Simulation summary

SnGeSi4 in Imm2; PBE; electron effective mass 0.25 electron masses
La2YScO6 in Cm; LDA; electron effective mass 1.58 electron masses